Calculated properties

r2SCAN+rVV10 run on SnS1.259Te0.741 (space group P-3m1), random alloy finished: enthalpy of mixing = 40.5 meV per atom, mixing enthalpy interaction parameter = 0.261 eV per shared site, density ρ = 5.16 g/cm³, (V − V_Vegard)/V_Vegard = 3.6 %
r2SCAN+rVV10 run on SnS0.375Se0.625 (space group Pnma), random alloy finished: enthalpy of mixing = 3.7 meV per atom, mixing enthalpy interaction parameter = 0.031 eV per shared site, density ρ = 5.69 g/cm³, (V − V_Vegard)/V_Vegard = 0.4 %
DFT-r2SCAN run on Hf0.75Zr0.25O2 (space group #61), chemically disordered alloy finished: enthalpy of mixing = 0.3 meV per atom, mixing enthalpy interaction parameter = 0.005 eV per shared site, density ρ = 9.40 g/cm³, (V − V_Vegard)/V_Vegard = 0.0 %
r2SCAN+rVV10 run on BN0.946P0.054 (space group #194), chemically disordered alloy (remark: The cell didn't keep the structure that is given, since its atoms moved up to 1.3 Å from their sites, the atoms of one kind of site moved 0.44 Å together and it was strained by 11%, so its values are those of a distorted form; The semilocal gap was 0.07 eV narrower at other k-points than at the end members' valleys, so the gap is too wide by about that) finished: enthalpy of mixing = 61.0 meV per atom, mixing enthalpy interaction parameter = 2.408 eV per shared site, density ρ = 2.16 g/cm³, (V − V_Vegard)/V_Vegard = 9.7 %
r2SCAN+rVV10 run on Mo0.25W0.75Se2 (space group #194), chemically disordered alloy finished: enthalpy of mixing = -1.0 meV per atom, mixing enthalpy interaction parameter = -0.016 eV per shared site, density ρ = 8.56 g/cm³, (V − V_Vegard)/V_Vegard = 0.0 %
r2SCAN+U run on CaV0.125Zr0.875O3 (space group #62), chemically disordered alloy finished: enthalpy of mixing = 11.7 meV per atom, mixing enthalpy interaction parameter = 0.534 eV per shared site, density ρ = 4.58 g/cm³, (V − V_Vegard)/V_Vegard = 0.2 %
r2SCAN+rVV10 run on Pb0.75V0.25O (space group #129), chemically disordered alloy finished: enthalpy of mixing = 32.8 meV per atom, mixing enthalpy interaction parameter = 0.350 eV per shared site, density ρ = 8.28 g/cm³, (V − V_Vegard)/V_Vegard = 3.4 %
DFT-r2SCAN run on Hf0.25V0.75N (space group Fm-3m), random alloy finished: enthalpy of mixing = -15.2 meV per atom, mixing enthalpy interaction parameter = -0.163 eV per shared site, density ρ = 8.17 g/cm³, (V − V_Vegard)/V_Vegard = 3.2 %
r2SCAN+rVV10 run on W0.85V0.15S2 (space group #160), chemically disordered alloy finished: enthalpy of mixing = 6.3 meV per atom, mixing enthalpy interaction parameter = 0.148 eV per shared site, density ρ = 7.08 g/cm³, (V − V_Vegard)/V_Vegard = -1.2 %
DFT-r2SCAN run on Si0.969Ti0.031C (space group F-43m), random alloy finished: enthalpy of mixing = 15.6 meV per atom, mixing enthalpy interaction parameter = 1.047 eV per shared site, density ρ = 3.24 g/cm³, (V − V_Vegard)/V_Vegard = 0.0 %
DFT-r2SCAN run on MgSi0.875Ge0.125N2 (space group #33), chemically disordered alloy finished: enthalpy of mixing = 2.9 meV per atom, mixing enthalpy interaction parameter = 0.106 eV per shared site, density ρ = 3.32 g/cm³, (V − V_Vegard)/V_Vegard = 0.0 %
DFT-r2SCAN run on LaIn0.5Sc0.5O3 (space group #62), chemically disordered alloy finished: enthalpy of mixing = 1.1 meV per atom, mixing enthalpy interaction parameter = 0.021 eV per shared site, density ρ = 6.47 g/cm³, (V − V_Vegard)/V_Vegard = 0.0 %